β-copper tetraiodomercurate by r2SCAN => ΔEf -0.41 eV per atom
rhombohedral barium tetrathiophosphate (No. 166) by r2SCAN => ΔEf -1.48 eV per atom
NiCrF6 (R-3) by r2SCAN (remark: not the ground state) => ΔEf -2.56 eV per atom
tetragonal Ru-Co compound Ru5Co (No. 123) by PET-OMat-S (machine-learned potential) => ΔEf 0.15 eV per atom
LuSc3N2O3 (Cm) by r2SCAN => ΔEf -2.88 eV per atom
tetragonal Sc-Hf-Pt-Zn compound ScHfPtZn (No. 99) by AM05 => ΔEf -0.71 eV per atom
GaPSSe3 (P1) by LDA => ΔEf -0.31 eV per atom
rhombohedral CsNCO (No. 160) by MACE-MPA-0 (machine-learned potential) => ΔEf -1.11 eV per atom